Task: estimate the DFT (PBEsol) result for lonsdaleite (carbon) (P6₃/mmc, No. 194) (remark: without LO-TO splitting).
Answer: highest Γ-point phonon frequency 1310 cm⁻¹
Experiment gives C (diamond, Fd-3m) a highest zone-centre phonon of 1332 cm⁻¹ (single crystal, Raman).

Q: What does TASK give for orthorhombic sulphur dioxide (P2₁2₁2₁, No. 19)?
A: The calculated E_gap is 3.58 eV.

Task: estimate the PET-OMAD-S (machine-learned potential) result for rhombohedral Al₃InAs₂Sb₂ (R3m, No. 160).
Answer: formation energy per atom -0.19 eV/atom

Task: estimate the MACE-MPA-0 (machine-learned potential) result for monoclinic AgKCsSb (P2₁/m, No. 11).
Answer: atomic volume 39.2 Å3/atom

Q: What does hybrid DFT (HSE06) give for rhombohedral Al₇PAs₄Sb₂ (R3m, No. 160)?
A: The calculated E_gap is 1.19 eV.

Task: estimate the WC result for HfZrRu2P2 (P-4m2).
Answer: DOS near EF (about ±0.2 eV) 1.170 states/eV per atom

Task: estimate the DFT (PBEsol) result for tetragonal GaMgP (P4/nmm, No. 129).
Answer: DOS near EF (about ±0.2 eV) 0.378 states/eV per atom, single-crystal elastic constant C11 71.32 GPa, single-crystal elastic constant C12 103.5 GPa, single-crystal elastic constant C13 25.85 GPa, single-crystal elastic constant C33 107.1 GPa and single-crystal elastic constant C44 32.12 GPa

Task: estimate the DFT (PBEsol) result for orthorhombic Be₂C₃ (Pnnm, No. 58).
Answer: lowest Γ-point phonon frequency excluding acoustic modes (imaginary reported as negative) 257.5 cm⁻¹, average electronic part of the relative permittivity 7.527 and long-wavelength refractive index n∞ averaged over polarisation directions 2.744